First-principles data

Lu₂Sc₂C₃ [I2₁3, No. 199], temperature: 600, bands: hse06, carriers: holes, doping: 19
functional: perturbation theory (r²SCAN)
ε_inf specified in the AMSET settings: 14.9